Si: the Si(001) surface with 1 As, 1 P, 1 Si and 2 H added, structure b2ad48 was studied in PBEsol, where its relative energy (starting structure = 0) equals -0.84 eV.
SiC: 4H-SiC with 2 O and 1 H added, structure ed90e3 was studied in PBEsol, where its relative energy (starting structure = 0) equals -1.71 eV.
Within r2SCAN, HfO2: monoclinic HfO2 with 2 Ta added, and 2 Hf and 1 O removed, in charge state +2, structure d9c898 is found to have a relative energy (starting structure = 0) of -0.36 eV.
Within PBEsol, AlN: AlN with 2 C and 1 H added, structure 8a3ea8 is found to have a relative energy (starting structure = 0) of -0.41 eV.
Within PBEsol, C: diamond with 3 C removed, in charge state −1, structure 61c89c is found to have a relative energy (starting structure = 0) of -1.13 eV.
Within PBEsol, MoS2: monolayer MoS2 with 3 O and 1 Si added, structure b901be is found to have a relative energy (starting structure = 0) of -0.12 eV.
Within PBEsol, ZrO2: monoclinic ZrO2 with 1 Nb added, and 2 O and 1 Zr removed, in charge state +2, structure 1e4bac is found to have a relative energy (starting structure = 0) of -0.32 eV.
Within PBEsol, InP: InP with 2 C and 2 O added, and 1 In and 1 P removed, in charge state −2, structure 098eca is found to have a relative energy (starting structure = 0) of -2.62 eV.
Within r2SCAN, SiO2: α-quartz with 3 O added, in charge state −2, structure 138e6a is found to have a relative energy (starting structure = 0) of -0.59 eV.
Within PBEsol, GaN: GaN with 2 C and 1 Si added, and 1 Ga and 1 N removed, in charge state +2, structure 86bca1 is found to have a relative energy (starting structure = 0) of -1.31 eV.